DFT results

pristine α-Al2O3(0001), surface Al atom (bonded to 5 O; 1.5 Å below the adsorbate-free surface's top heavy atom) beside intact adsorbed WF6, coverage = 0.73/nm2
functional: HSE06 ΔSCF on r2SCAN+rVV10 geometries
remark: its lab check passed, but had no case like this; partly dissociated, with a bond stretched by over 18%; at best metastable, as a reacted form is lower; a bond of the surface opens
core-level Al 2p3/2 binding-energy shift (relative to the substrate's own line): 0.25 eV